Computed values

| Crystal | Symmetry | Functional | Remark | Formation energy from the elements [eV per atom] |
|---|---|---|---|---|
| S6 Sn1 Ta1 Ti1 | P3m1 | r2SCAN | doubtful: it includes the strain energy of another functional's geometry | -1.03 |
| ScZrN | P-6m2 | PET-OMat-S (machine-learned potential) | - | -1.27 |
| In5Ga2N3As4 | R3m | vdW-DF3-opt2 | doubtful: it includes the strain energy of another functional's geometry | 0.07 |
| Ni2SnSb | P-6m2 | BLYP | - | -0.16 |
| Ga1 Lu1 Te3 | Cmc2_1 | r2SCAN+D3(BJ) | - | -0.95 |
| Al2 Ti3 W1 | P-3m1 | LDA | - | -0.35 |
| ScLiS2 | R3m | r2SCAN | - | -1.99 |
| Ag1 B1 Se2 | C2/m | PET-OMat-S (machine-learned potential) | - | -0.08 |
| Cr2 Mo6 Sc3 Zr1 | R3m | PBEsol | - | 0.01 |
| Ba1 I1 In1 O6 | P312 | r2SCAN | - | -1.55 |
| As3 Ga4 In1 P2 | R3m | LDA | doubtful: it includes the strain energy of another functional's geometry | -0.31 |
| As6 B1 Ga4 In1 | P3m1 | r2SCAN | - | -0.25 |
| As2 In5 Sb3 | C2 | r2SCAN | - | -0.29 |
| Pb3 Se5 Sn2 | R-3m | PBEsol | - | -0.50 |
| Au1 Cs2 H5 | I4mm | RPA@r2SCAN | - | -0.14 |
| PtAg | Pmmn | AM05 | - | 0.00 |
| Cu2 Mg1 S4 Sn1 | P-42m | PET-OMat-S (machine-learned potential) | - | -0.61 |
| Au1 Ca1 La2 Sr1 | P4/mmm | MACE-MPA-0 (machine-learned potential) | - | -0.21 |
| Hg3 I2 Sb2 | P-1 | vdW-DF3-opt2 | - | -0.23 |
| Na2 O4 Sb1 Y1 | P2/m | HSE06 | - | -2.01 |
| LaLuCu2O2Se2 | P4mm | PBEsol | - | -2.00 |
| F1 Ga1 Li2 O2 | P-3m1 | LDA | - | -2.56 |
| Ba2BiI | R-3m | HSE06 | doubtful: it includes the strain energy of another functional's geometry | -1.56 |
| In2 S1 Se2 | Cc | RPA@r2SCAN | - | -0.68 |